Computed values

Compound, System, Functional, Remark, Result
bare NiAl(110), "ordered monolayer of the alcohol C12H26O (R-OH → RO* + ½ H2, R = dodecyl)", BEEF-vdW on rev-vdW-DF2 geometries, "not checked against measurements; a small difference, which magnifies errors", ΔE_rxn per additional molecule for a coverage change from 3.46 to 4.33 nm⁻² (exothermic if negative) -1.6 eV
bare monoclinic HfO2(001), "ordered monolayer of the thiol C6H5F9S (R-SH → RS* + H*, R = 1H,1H,2H,2H-perfluorohexyl, H* on a surface anion)", BEEF-vdW on rev-vdW-DF2 geometries, "not checked against measurements; the surface may rebuild to a lower form; a small difference, which magnifies errors", ΔE_rxn per additional molecule for a coverage change from 2.53 to 3.79 nm⁻² (exothermic if negative) -1.1 eV
clean RuO₂(110), "ordered monolayer of the phosphonic acid C18H39O3P (R-PO(OH)2 → RPO3H* + H*, R = octadecyl, H* on a surface anion)", rev-vdW-DF2, "not checked against measurements; r2SCAN+rVV10's magnetism here may be an artefact; a small difference, which magnifies errors; at one density or more, a proton has passed between the heads, so the equation gives their average form; at one density or more, without spin, though the layer may be magnetic", ΔE_rxn per additional molecule for a coverage change from 2.55 to 3.40 nm⁻² (exothermic if negative) -2.9 eV
"Si(111), with one OH on each top Si atom", "ordered monolayer of the aminosilane C16H37NSi (O-H* + R-SiMe2(NMe2) → O-SiMe2R* + HNMe2, R = dodecyl)", r2SCAN+rVV10 on rev-vdW-DF2 geometries, "not checked against measurements; a small difference, which magnifies errors", ΔE_rxn per additional molecule for a coverage change from 2.23 to 2.61 nm⁻² (exothermic if negative) -1.7 eV
bare (111)-oriented aluminum surface, "ordered monolayer of the phosphonic acid C10H6F17O3P (R-PO(OH)2 → RPO3* + H2, R = 1H,1H,2H,2H-perfluorodecyl)", r2SCAN+rVV10 on rev-vdW-DF2 geometries, "not checked against measurements; a thicker slab binds a little more weakly; a small difference, which magnifies errors", ΔE_rxn per additional molecule for a coverage change from 2.42 to 2.90 nm⁻² (exothermic if negative) -4.5 eV; ΔE_rxn per additional molecule for a coverage change from 2.90 to 3.63 nm⁻² (exothermic if negative) -4.3 eV
clean β-Mo₂N (001) surface, "ordered monolayer of the carboxylic acid C9H18O2 (R-COOH → RCOO* + ½ H2, R = octyl)", BEEF-vdW on rev-vdW-DF2 geometries, "not checked against measurements; r2SCAN+rVV10's magnetism here may be an artefact; the uncoated surface has a lower, rebuilt form; a small difference, which magnifies errors", ΔE_rxn per additional molecule for a coverage change from 3.69 to 5.54 nm⁻² (exothermic if negative) -2.2 eV
bare (111)-oriented rhodium surface, "ordered monolayer of the carboxylic acid C12H22O2 (R-COOH → RCOO* + ½ H2, R = undec-10-enyl)", optB88-vdW on rev-vdW-DF2 geometries, "not checked against measurements; a small difference, which magnifies errors", ΔE_rxn per additional molecule for a coverage change from 4.02 to 4.60 nm⁻² (exothermic if negative) -2.5 eV; ΔE_rxn per additional molecule for a coverage change from 4.60 to 5.36 nm⁻² (exothermic if negative) -1.7 eV
bare Nb(110), "ordered monolayer of the phosphonic acid C8H19O3P (R-PO(OH)2 → RPO3H* + ½ H2, R = octyl)", r2SCAN+rVV10 on rev-vdW-DF2 geometries, "not checked against measurements; a small difference, which magnifies errors", ΔE_rxn per additional molecule for a coverage change from 3.72 to 4.34 nm⁻² (exothermic if negative) -3.8 eV; ΔE_rxn per additional molecule for a coverage change from 4.34 to 5.21 nm⁻² (exothermic if negative) -3.2 eV